DFT results

compound	symmetry	method	net spin moment [μB per atom]
CsAgIrCl6	P312	r²SCAN+rVV10	0.11